DFT (PBE) run on Cd2Hg3Se2Te3 [Imm2], +3% biaxial strain in the (001) plane finished: cell volume per atom = 35 Å3/atom
r²SCAN+D3(BJ) run on Mo2SSe2Te [P3m1, no. 156] finished: cell volume per atom = 21 Å3/atom